DFT results

Q: What does GGA-PBEsol give for rhombohedral ordered Mg₀.₅Zn₀.₅SnO₃ (R3)?
A: The mass per unit volume is 6.172 g/cm^3, the avg. NN distance rNN is 2.035 Å, the unit-cell edge length a is 5.290 Å, the cell length c is 14.09 Å and the average of the 6 shortest interatomic distances from the Mg site is 2.122 Å.